Simulation summary

monoclinic HfO₂(1̄11) after fluorination to a coverage of 18.3 F/nm², one impact of a neutral 50 eV Ar atom, incident at 75° from the normal, on a line that passes 0.66 Å from F 1.8 Å above the top and 1.29 Å from F 1.0 Å above the top, slab at 0 K, at the moment of the greatest force on the projectile / RPBE on r2SCAN geometries (remark: not checked against measurements; one trajectory, not a mean) / potential energy (relative to the slab at rest and the projectile far away) 11.23 eV
Si(100)-2×1 fully covered by Br-Si-Si-Br dimers, one impact of a neutral 50 eV Ar atom, incident at 55° from the normal, on a line that passes 1.80 Å from Br 2.1 Å above the top and 1.84 Å from Br 2.1 Å above the top, slab at 0 K, at the moment of the greatest force on the projectile / r2SCAN+rVV10 on r2SCAN geometries (remark: not checked against measurements; one trajectory, not a mean) / potential energy (relative to the slab at rest and the projectile far away) 22.12 eV